1. a 2-atom Ru cluster on Si(100)-(2×1), with one NH2 and one H on each dimer, and every NH2 on the same side of the row, lowest form found, including any reaction with the surface: rev-vdW-DF2 (remark: the same calculation in r2SCAN+rVV10 missed its lab check; an atom lies within the surface; it reacts with the surface, and a lower structure may well be missing) E_f/atom, referenced to the bulk metal 1.63 eV, cohesive energy per atom of the adsorbed cluster, including its bonding to the surface, vs. free atoms (positive = bound) 5.53 eV